With r²SCAN on r²SCAN+rVV10 geometries, we obtain for a surface Ga atom (bonded to 4 O, and to O of the adsorbate; 1.9 Å below the adsorbate-free surface's top heavy atom) beside the adsorbed product of the step OH* + MeOH → OMe* + H2O on hydroxylated β-Ga2O3(010) surface with 5.8 terminal and 5.8 bridging OH groups per nm² (surface coverage 0.73 nm⁻²) (remark: the product may have lower forms) a ground-state q_Bader(Ga) of 1.95 e and a Bader charge of Ga with the core hole (hole charge included) of 2.34 e.

With r²SCAN, we obtain for Tc on Ga's site in hexagonal GaN (charge 0, atom: Ga with 4 N at 1.95 to 1.98 Å, 5.0 Å from the defect) a Ga Bader charge q (ground state) of 1.61 e and a shift in the QTAIM atomic charge of Ga from its value in the defect-free crystal of 0.00 e.